{"compound": "CH2CHCHCH2/Ru(10-11)", "method": "rev-vdW-DF2", "shortest C-Ru distance (adsorbate C, surface Ru) [angstrom]": 2.10, "shortest H-Ru distance (adsorbate H, surface Ru) [angstrom]": 1.95, "C-H bond length of the adsorbed species [angstrom]": 1.15, "longest C–C bond in the adsorbed species [angstrom]": 1.46}